Simulation summary

In experiments on YScO3 (amorphous), the band gap is 6.0 eV (film). In experiments on YScO3 (perovskite, Pnma), the density is 4.931 g/cm³ (from unit-cell volume). At the HSE level, yttrium scandate (YScO3) (No. 161) shows a theoretical smallest direct band-gap energy E_g,dir of 6.33 eV, a theoretical band gap with SOC of 6.33 eV, a density of 4.72 g cm⁻³ and an energy above the lowest-energy combination of other phases of 42 meV/atom.
At the r²SCAN level, Ti2Fe3Zn (No. 164) shows an incompressibility of 119 GPa.
According to r²SCAN, harmonic, Sr23SiO24 (No. 6) has a r2SCAN wavenumber of the lowest Γ-point optical phonon (negative when imaginary) of 38 cm-1, a largest vibrational wavenumber at the Brillouin-zone centre (r2SCAN, LO shift omitted) of 590 cm-1, a r2SCAN frequency of the softest cell-doubling mode (imaginary shown as negative) of 18 cm-1, a max. imag. phonon freq. (r2SCAN, listed as negative, 0 if none) of 0 cm-1, a max. phonon freq. (r2SCAN) of 605 cm-1 and a r2SCAN phonon frequency averaged over all modes of 229 cm-1.
At the r²SCAN level, Ca2Re3O12 (No. 15) shows a density of 5.70 g cm⁻³, an energy above the lowest-energy combination of other phases of 29 meV/atom, a cohesive energy (E_coh) of 5.78 eV per atom and a DOS at E_F of 0.35 per eV per atom.
At the r²SCAN level, IrPd2Al2Pb (No. 123) shows a net magnetization of 0.00 Bohr magnetons per atom.
According to GGA-PBEsol, CuNb4S8 (No. 216) has a density of 4.84 g cm⁻³, an energy above the lowest-energy combination of other phases of 92 meV/atom and a DOS at E_F of 0.62 per eV per atom.
According to r²SCAN, Zr2GeO6 (No. 15) has an energy above the lowest-energy combination of other phases of 32 meV/atom.
According to GGA-PBEsol, Re2BC (No. 164) (rich: C) has a surface energy γ of the lowest-energy face in its most stable termination at the carbon-rich limit of 3.74 J/m2 and a C-rich-limit work function ϕ of the energetically favoured termination of the easiest-to-form face of 5.25 eV.